First-principles data

When ordered In<sub>0.4</sub>Al<sub>0.6</sub>P [I-4m2] is calculated with EV93, the directionally averaged hole effective mass (harmonic mean) is 0.337 mₑ. We ran r2SCAN meta-GGA on Cu<sub>3</sub>Ru [Pmmm] and found that its room-temperature resistivity is 13.4 uOhm cm.